{"compound": "NaSr2AmTi4O12", "space_group": "P-42m", "method": "DFT (r2SCAN)", "2p-projected electron count per O site in the occupied bands": 5.0, "O 2p-band center vs. VBM (occupied states) [eV]": -3.39}
{"compound": "BaTmNpO6", "space_group": "P-31c", "method": "DFT (r2SCAN)", "remark": "4f levels left out", "spin-orbit-corrected formation energy per atom [eV/atom]": -3.266}
{"compound": "Ca2IrCu", "space_group": "P4/mmm", "system": "193Ir Mössbauer spectrum", "method": "DFT (r2SCAN)", "ΔE_Q(Ir) [mm/s]": 2.06, "electric field gradient (EFG) V_zz at iridium nuclei [×10²¹ V/m²]": 13.4, "Ir quadrupolar asymmetry parameter η_Q": 0.00}
{"compound": "amorphous silicon aluminum lanthanum oxynitride (Al/(Si+Al+La) = 0.19, La/(Si+Al+La) = 0.1, N/(N+O) = 0.36)", "method": "r2SCAN+U with HSE06's shift", "remark": "a learned potential made the glass", "calculated optical band gap E_g from the Tauc plot [eV]": 4.987, "optical constant n at 633 nm": 1.786}
{"compound": "UO2Cl2", "space_group": "Pnma", "system": "interstitial U, in equilibrium with the phases into which the crystal would decompose", "method": "r2SCAN with HSE06 band edges", "remark": "further charges may be stable", "ΔE_f(q = +5) with the Fermi energy at the VBM [eV]": -2.36, "ΔE_f(q = +3) with the Fermi energy at the VBM [eV]": -2.30, "ΔE_f(q = +2) with the Fermi energy at the VBM [eV]": -1.22, "ΔE_f(q = +1) with the Fermi energy at the VBM [eV]": 0.63, "ΔE_f(q = 0) with the Fermi energy at the VBM [eV]": 2.83}
{"compound": "alpha-bismuth tetratitanate", "system": "Ti antisite on the Bi site, Δμ at the growth limit of lowest defect ΔH_f", "method": "r2SCAN with HSE06 band edges", "remark": "further charges may be stable", "ΔH_f (E_F = E_VBM + E_g/2) [eV]": 1.27}
{"compound": "V6AlSb", "space_group": "Pm-3", "method": "DFT (r2SCAN)", "A_U": 0.58}
{"compound": "Ni3O(OH)4", "space_group": "P-3m1", "method": "r2SCAN+U+rVV10", "Θ_CW [K]": -103}
{"compound": "CuInZrSe2S", "space_group": "Cmcm", "method": "r2SCAN + spin-orbit coupling", "remark": "The undoped crystal's own electrons and holes change the coefficient by 10 μV/K or more up to 10¹⁸ per cm³ at 600 K and up to 10¹⁹ at 900 K, and the second set's often at heavier doping and lower temperature too. Those values hang on the gap, and on giving electrons and holes the same relaxation time. r2SCAN usually makes a gap too narrow. HSE06 gives these bands a gap of 0.79 eV", "undoped Seebeck coefficient at 900 K [uV/K]": 7}
{"compound": "HfTiAuIn", "space_group": "P4mm", "system": "Mössbauer signal from 197Au nuclei", "method": "DFT (r2SCAN)", "ΔE_Q(Au) [mm/s]": -2.59, "electric field gradient (EFG) V_zz at gold nuclei [×10²¹ V/m²]": -24.4, "Au quadrupolar asymmetry parameter η_Q": 0.00}
{"compound": "TiO2(B)", "space_group": "C2/m", "system": "Al on Ti's site, site 4i at 0.19 0 0.78, in the growth that favours it most", "method": "r2SCAN with HSE06 band edges", "remark": "further charges may be stable", "ΔH_f (E_F = E_VBM + E_g/2) [eV]": 0.77}
{"compound": "NiRh2Cu", "space_group": "Pmm2", "method": "r2SCAN + spin-orbit coupling", "MAE density [MJ/m³]": 0.50, "magnetocrystalline anisotropy (MCA) [meV per magnetic atom]": 0.052, "μ₀H_a [T]": 2.4, "magnetic hardness parameter κ": 1.52, "BH_max limit [kJ/m³]": 54}